Computed values

r2SCAN+rVV10 with HSE06 band edges run on Co(0001)/baryte-structured BaSO4(100) interface finished: φ_Bn = 3.19 eV
r2SCAN+rVV10 with HSE06 band edges run on Pb(111)/TiO2(101) (rutile type) interface finished: φ_Bn = 0.40 eV